Computed values

We ran PBE on the (101̄0) face of hexagonal Laves phase HfAl₂ (9.0 Å thick film) (remark: doubtful: it includes the strain energy of another functional's geometry) and found that its surface energy is 1.78 J/m2. When the (100) face of monoclinic HfTi₂ (No. 12) (10.6 Å thick film) is calculated with r²SCAN+D3(BJ)-ATM+SOC (remark: doubtful: it includes the strain energy of another functional's geometry), the surface energy is 2.49 J/m2. When the (112̄0) face of rhombohedral YAlO₃ (No. 167) (10.5 Å thick film) is calculated with PBEsol, the surface energy is 1.44 J/m2. When the (100) face of orthorhombic Mg₂Hg (No. 62) (12.2 Å thick film) is calculated with LDA, the surface energy is 1.05 J/m2.